DFT results

crystal & symmetry & case & functional & remark & result \\
\hline
ordered Cd$_{0.25}$Zn$_{0.75}$Se & I$\bar{4}$2m, no. 121 & - & PET-OMat-S (machine-learned potential) & - & formation energy -0.68 eV per atom \\
TaW$_6$ & R$\bar{3}$, no. 148 & (10$\bar{1}$0) facet, 3.4 Å thick film & PET-OMat-S (machine-learned potential) & - & surface energy 3.29 J/m² \\
ordered Mg$_{0.25}$Zn$_{0.75}$Se$_{0.25}$Te$_{0.75}$ & Cm, no. 8 & - & PET-OMAD-S (machine-learned potential) & - & shear modulus (Hill average) 19.55 GPa; Young's modulus (Hill average) 51.44 GPa; Poisson's ratio (Hill average) 0.316; longitudinal speed of sound in a polycrystal 3.771 km/s; transverse speed of sound in a polycrystal 1.956 km/s; elastic Debye temperature 215.4 K \\
MgZn3W4O16 & C2 & - & GAM & doubtful: it includes the strain energy of another functional's geometry & energy of mixing from ZnWO4 and MgWO4 in the P2/c structure -0.089 meV/atom \\